First-principles data

Within MACE-MPA-0 (machine-learned potential), B6P3NSb2 (P3m1) is found to have a softest optical mode frequency at q = 0 (negative if unstable) of -206.8 cm^-1.

HfGeSi4N8 (Pm) was studied in GFN1-xTB (tight binding), where its softest optical mode frequency at q = 0 (negative if unstable) equals 32.77 cm^-1.